Formula & Symmetry & Case & Method & Remark & Net spin moment of the cell [μB] & Largest spin moment on one atom [μB] \\
\hline
Zn3S2Te & P3m1, No. 156 & antimony-for-tellurium substitution (Sb_Te), site fraction 1/4 & r2SCAN+D4 & doubtful: the moment doesn't fit the electron count, so bands are partly filled on this k-mesh & 0.556 & 0.132 \\
ilmenite-type SnZnO3 & - & scandium-for-tin substitution (Sc_Sn), 25% Sc-doped & r2SCAN & - & 1 & 0.113 \\
Ba2SrCl6 & P-62m & S substituting for Cl (12-fold site), 2.78% S & r2SCAN & - & 1 & 0.773 \\
Fr2NaAsBr6 & Fm-3m & Ti substituting for As, 1 in 4 & OFR2 & - & 1 & 0.895 \\